DFT results

compound; space group; system; method; result
SrCd(CN2)2; R-3m; wavelength: 248, thickness: 2000, diameter: 50, bias: 3, gap: HSE06, bands: semilocal; a photodiode's simulation (drift-diffusion, with HSE06's gap and AMSET on r²SCAN's bands); "photodetector bandwidth 1.07 GHz; quantum efficiency η at λ = 248 nm 100 %; product of 3 dB bandwidth and QE 1.07 GHz; saturation current density J_sat 90.6 A/cm²"
CsRb2Fe8Te8; Immm; -; r²SCAN; V/N 30 Å^3/atom